Simulation summary

Task: estimate the G₀W₀@r2SCAN, before the exciton result for Ca3Al3N5 [P-1].
Answer: calculated band gap by G0W0, before the exciton 4.34 eV

Q: What does G₀W₀@r2SCAN, before the exciton give for Cd<sub>2</sub>HgO<sub>3</sub> [R-3m, #166]?
A: The calculated band gap by G0W0, before the exciton is 1.29 eV.

Task: estimate the G₀W₀@r2SCAN, before the exciton result for GaCs<sub>2</sub>F<sub>5</sub> [P4/mmm, #123].
Answer: calculated band gap by G0W0, before the exciton 9.99 eV

Q: What does G₀W₀@r2SCAN, before the exciton give for Ba<sub>3</sub>SbBO<sub>3</sub> [P6<sub>3</sub>/mmc, #194]?
A: The calculated band gap by G0W0, before the exciton is 2.98 eV.

Q: What does G₀W₀@r2SCAN, before the exciton give for calcium orthostannate (Ca<sub>2</sub>SnO<sub>4</sub>) [Pbam, #55]?
A: The calculated band gap by G0W0, before the exciton is 5.18 eV.

Q: What does G₀W₀@r2SCAN, before the exciton give for Zn8SbO5(BO3)2(OH)3 [C2]?
A: The calculated band gap by G0W0, before the exciton is 2.43 eV.

Task: estimate the G₀W₀@r2SCAN, before the exciton result for cesium hexafluorohafnate (Cs<sub>2</sub>HfF<sub>6</sub>) [P-3m1, #164].
Answer: calculated band gap by G0W0, before the exciton 12.00 eV

Q: What does G₀W₀@r2SCAN, before the exciton give for As4Se4 [P21/c]?
A: The calculated band gap by G0W0, before the exciton is 1.67 eV.

Q: What does G₀W₀@r2SCAN, before the exciton give for Mo<sub>2</sub>Te<sub>3</sub>Se [P3m1, #156]?
A: The calculated band gap by G0W0, before the exciton is 0.94 eV.

Task: estimate the G₀W₀@r2SCAN, before the exciton result for Ba<sub>3</sub>AsP<sub>2</sub> [P-62m, #189].
Answer: calculated band gap by G0W0, before the exciton 1.53 eV

Task: estimate the G₀W₀@r2SCAN, before the exciton result for MoCsO<sub>2</sub>F<sub>3</sub> [Imma, #74].
Answer: calculated band gap by G0W0, before the exciton 6.90 eV

Task: estimate the G₀W₀@r2SCAN, before the exciton result for 2H beta-gallium(II) selenide.
Answer: calculated band gap by G0W0, before the exciton 2.22 eV

Task: estimate the G₀W₀@r2SCAN, before the exciton result for 2,5-dithiobiurea (C<sub>2</sub>H<sub>6</sub>N<sub>4</sub>S<sub>2</sub>) [C2/c, #15].
Answer: calculated band gap by G0W0, before the exciton 6.01 eV

Q: What does G₀W₀@r2SCAN, before the exciton give for CdSr<sub>4</sub>O<sub>5</sub> [I4/m, #87]?
A: The calculated band gap by G0W0, before the exciton is 4.11 eV.

Q: What does G₀W₀@r2SCAN, before the exciton give for γ-C2S [Pnma, #62]?
A: The calculated band gap by G0W0, before the exciton is 7.23 eV.

Task: estimate the G₀W₀@r2SCAN, before the exciton result for TiO2-II [Pbcn].
Answer: calculated band gap by G0W0, before the exciton 4.22 eV